DFT results

When HfO2 (Pca21) is calculated with r2SCAN, the electron effective mass is 1.88 m0.